## Au3In3Sb2 in Pmm2, #25
GGA-PBEsol results
computed E_gap: 0.00 eV

## ordered W0.5Mo0.5NI in P-6m2, #187, at a pressure of 5 GPa
PBE+D3(BJ) results
cell parameter a: 3.097 Å
cell parameter along the c axis: 11.00 Å
ρ: 10.20 g/cc
average nearest-neighbor distance ⟨dNN⟩: 2.433 Å
average distance from the I site to its 13 nearest neighbors: 2.996 Å

## CsAgF2 in R-3m, #166
r²SCAN+D3(BJ) results
computed E_gap: 2.44 eV

## ZnC12 in P6/mmm, #191, lattice parameters set to LiC12 values
rev-vdW-DF2 results
average nearest-neighbor distance ⟨dNN⟩: 1.504 Å
average distance from the Zn site to its 12 nearest neighbors: 2.486 Å

## HfTi2N3 in P-3m1, #164
GGA-PBE results
density of states within about 0.2 eV of the Fermi energy: 0.367 states/eV per atom

## molybdenum diboride in P63/mmc, #194
MACE-MPA-0 (machine-learned potential) results
lowest ω_opt(Γ) (< 0 if imaginary): 123.9 cm-1

## Ba4PbHf5O15 in P4/mmm, #123
mBJ results
electron band mass: 0.96 m₀

## ordered Sn0.25Ge0.75 in P3m1, #156, +1% uniaxial deformation along [0001], cell otherwise fixed
MACE-MPA-0 (machine-learned potential) results
strain energy per atom: 1.014 meV/atom
uniaxial stress σ (positive in tension): 1.216 GPa

## HfO2 in P42/nmc, -2% biaxial strain in the (001) plane
GGA-PBEsol results
computed E_gap: 4.62 eV
experiment: unstrained HfO2 (phase not stated): band gap 5.8 eV

## FeCoPdNi in P4mm, #99
GGA-PBEsol results
density of states within about 0.2 eV of the Fermi energy: 0.974 states/eV per atom
spin polarisation of the electronic states near the Fermi level: -69.28 %
highest spin magnetic moment among all atomic sites: 2.794 μB

## MoSiC2 in P63mc, #186, biaxially strained by +2% in the (0001) plane
PW91 results
remark: doubtful: the average over energy may be far from the value at the Fermi level itself, and can even change the other way
density of states within about 0.2 eV of the Fermi energy: 0.352 states/eV per atom

## Na2TiWO6 in R3, #146, at a pressure of 6 GPa
GGA-PBE results
computed direct gap Eg,dir: 3.843 eV